crystal; symmetry; system; functional; remark; result
Ag2PO3F (silver fluorophosphate); C2/c; nitrogen incorporated on the oxygen sublattice, Wyck. 8f, x/a = 0.18, y/b = 0.34, z/c = 0.32; r²SCAN with HSE06 band edges; further charges may be stable; "unpaired electron count at charge 0 1; unpaired electron count at charge -1 0.00"
Mg4Te3S; Pmn21; (110) surface, ending in MgS over MgTe, from the bulk band edges; r²SCAN+rVV10; -; electron affinity (EA) 2.93 eV
BaZnOS (barium zinc oxysulfide); Cmcm; neutral oxygen vacancy, O-rich limit; r2SCAN; -; formation enthalpy 4.69 eV
Ge1 S3 Sn1; P21/c; antimony incorporated on the tin sublattice, under the most favorable growth conditions for the defect; r²SCAN+rVV10 with HSE06 band edges; further charges may be stable; "charge-state +1 formation energy (EF at the VB maximum) -0.55 eV; charge-state 0 formation energy (EF at the VB maximum) 0.94 eV; charge-state -1 formation energy (EF at the VB maximum) 2.14 eV; charge-state -2 formation energy (EF at the VB maximum) 3.73 eV; charge-state -3 formation energy (EF at the VB maximum) 4.80 eV"
Al4 Mn1 Rh5 (100); P4/mmm; top layer 5 Rh, then MnAl4; r2SCAN; -; electron work function 4.21 eV
BN (boron nitride); -; vacancy-mediated phosphorus diffusion on the nitrogen sublattice, hexagonal, +1 charge state; RPA+ on HSE06's orbitals; "r2SCAN's value in the smaller cell, where this and the later corrections are taken, differs from the larger cell's by 0.21 eV; this method missed its lab check"; barrier height for (0 0 1) in-plane migration 5.29 eV
B2 S4 Sr1; P21/c; sulfur vacancy, crystallographic site 4e, x/a = 0.37, y/b = 0.6, z/c = 0.83; r²SCAN with HSE06 band edges; further charges may be stable; "ZPL for capture of a valence-band hole (initial charge state +1) 1.98 eV; lattice relaxation energy for hole capture by the +1 charge state 0.75 eV; mean phonon energy ħω for hole capture at q = +1 54 meV; Huang–Rhys factor (lower bound) for hole capture in the +1 charge state 13.9; classical energy barrier for hole capture by multiphonon emission at charge +1 0.51 eV; emission maximum assuming radiative hole capture by a center of charge +1 1.23 eV"
KPO3 (potassium metaphosphate); P21/c; hydrogen interstitial defect; r²SCAN with HSE06 band edges; -; "unpaired electron count at charge +1 0.00; unpaired electron count at charge 0 1; unpaired electron count at charge -1 0.00"